Formula	Symmetry	Case	lab value	Functional	Remark	Result
Pt4GeSi	C2/m	(010) surface, 6.0 Å film	-	DFT-PBE	-	density of states within about 0.2 eV of the Fermi level 0.344 states/eV per atom
Sb2AsClBr2	Pmn2_1	-	-	PBE+D3(BJ)	-	lattice constant a 4.072 Å; lattice constant b 8.750 Å; lattice constant c 9.298 Å; density 5.150 g/cm³; mean spacing of the layers 8.750 Å
GaAl2As2P	P3m1	-	-	DFT-r2SCAN	-	formation energy -0.60 eV per atom
ordered Hf0.5Zr0.5C	R-3m	-	-	DFT-PBEsol	-	density of states within about 0.2 eV of the Fermi level 0.149 states/eV per atom
LaAu intermetallic	Cmcm	(010) face, 22.7 Å thin film	-	DFT-PBEsol	-	work function 2.75 eV
GaAlNP(010) surface	Cm	7.0 Å thin film	-	PET-OMAD-S (machine-learned potential)	-	surface energy 0.84 J/m²
SnSiC2	R3m	(11-20) surface, 6.6 Å film	-	DFT-PBEsol	-	mean distance to the nearest neighbour 1.902 Å; distance between the film's outermost nuclei 5.424 Å; shortest distance between two atoms 1.809 Å
PtSeTe	P3m1	neutral Se-on-Pt antisite, 27-atom cell, from the pure elements	-	optB88-vdW	doubtful: it includes the strain energy of another functional's geometry	formation energy 1.46 eV
LaCuSb2 (lanthanum copper antimonide)	P4/nmm	(100) face, 4.3 Å thin film	-	DFT-PBEsol	-	mean distance to the nearest neighbour 2.753 Å; distance between the film's outermost nuclei 3.514 Å; shortest distance between two atoms 2.551 Å
Cd3Hg2S4Se	R3m	-	-	MACE-MPA-0+D3(BJ) (machine-learned potential)	-	volume 26.3 Å³ per atom
α-CaF2(110) surface	-	9.4 Å thin film	CaF2 (fluorite, Fm-3m): surface energy 0.45 J/m² (controlled cleavage)	PET-MAD-S 1.6 (machine-learned potential)	-	surface energy 0.76 J/m²
AsP	R3m	-	-	DFT-PBEsol	-	volume 18.3 Å³ per atom
BaSr2MgGe2O8	P-3m1	F dopant on an O site (F_O) (2-fold site), substituted fraction x = 1/16	-	r²SCANh	doubtful	calculated widest gap near the Fermi level 2.077 eV; calculated gap between filled and empty levels 1.418 eV; net spin moment of the cell 1 μB; largest spin moment on one atom 0.119 μB
ZrTaC2 (zirconium tantalum carbide)	R-3m	neutral vacancy on the Ta sublattice (V_Ta), 28-atom host supercell	-	DFT-PBEsol	-	mean outward shift of the defect site's first shell of neighbours 0.105 Å; largest shift of a host atom 0.113 Å
In2Al2Ga4As5N3	Pm	-	-	DFT-PBEsol	-	density of states within about 0.4 eV of the Fermi level 0.094 states/eV per atom; energy of mixing from In2Ga6As5N3 and In2Al6As5N3 in the Pm structure 20.94 meV/atom
beta-SrSi2	I41/amd	(110) surface, 10.9 Å film	-	DFT-r2SCAN	-	surface energy 0.73 J/m²
Mg3CdS4	Pm-3m	neutral S vacancy (next to 6 Mg), 32-atom cell, from the pure elements	-	DFT-PBE	doubtful	formation energy 4.08 eV
TaNbN (tantalum niobium nitride)	P4/nmm	-	-	DFT-PBE	-	density of states within about 0.4 eV of the Fermi level 0.580 states/eV per atom
CoNiGe2 (cobalt nickel germanide)	Pmc2_1	-	-	DFT (LDA)	-	volume 12.5 Å³ per atom
Y2BiO2	I4/mmm	-	band gap 0 eV (a metal, no gap)	DFT-PBEsol	-	calculated band gap 0.00 eV
epsilon-Ti2N(001) surface	P4_2/mnm	6.0 Å thin film	-	DFT-r2SCAN	-	work function 3.10 eV
SnSi2 (tin silicide)	P-3m1	-	-	PET-MAD-S 1.6 (machine-learned potential)	-	volume 24.8 Å³ per atom
TiWGe2Si2	F222	(110) surface, 8.2 Å film	-	DFT-PBEsol	-	work function 4.29 eV
CrRuCuIn	P4mm	(110) surface, 6.8 Å film	-	DFT-PBEsol	not the ground state; doubtful	density of states within about 0.2 eV of the Fermi level 1.048 states/eV per atom; spin polarisation near the Fermi level 47.64 %; largest spin moment on one atom 3.002 μB
NbC (niobium carbide)	P6_3/mmc	(10-10) face, 9.6 Å thin film	-	DFT (LDA)	-	density of states within about 0.2 eV of the Fermi level 0.586 states/eV per atom
ordered Mg0.25Cd0.75O(010) surface	Amm2	8.6 Å thin film	-	DFT-HSE06	-	calculated band gap 1.93 eV
Li3PS2Se2(100) surface	P-42_1m	6.2 Å thin film	-	DFT-PBE	-	ionization potential 5.91 eV
ordered Ba0.5Sr0.5TiO3	R3m	vanadium dopant on a Ti site (site 1 of 2), substituted fraction x = 1/8	-	DFT-PBEsol	doubtful	net spin moment of the cell 0.333 μB; largest spin moment on one atom 0.214 μB
VTaO4 (vanadium tantalum oxide)	Pmn2_1	-	-	DFT (LDA)	-	net magnetic moment 0.30 μB per atom
AlInO3 (aluminum indium oxide)	P6_3/mmc	(10-10) face, 8.5 Å thin film	-	DFT-PBE	-	electron affinity 4.40 eV
GeTe	-	(100) slab, thickness ≈ 12 Å, Pb substituted for the outermost Ge	-	DFT (LDA)	-	electron affinity 3.79 eV
majindeite (Mg2Mo3O8)	-	N dopant on an O site (N_O) (next to 1 Mg and 3 Mo), substituted fraction x = 1/16	-	DFT-PBEsol	doubtful: the cell's symmetry or starting geometry may have kept it from a lower structure	density of states within about 0.4 eV of the Fermi level 0.213 states/eV per atom